Computed values

| Compound | Space group | Case | Method | Electron work function [eV] | expt. |
|---|---|---|---|---|---|
| metallic silver (Ag) | Fm3̄m | (001)-oriented surface, 8.1 Å thick layer | PBEsol | 4.34 | work function = 4.64 eV (fcc, single crystal, (001) face) |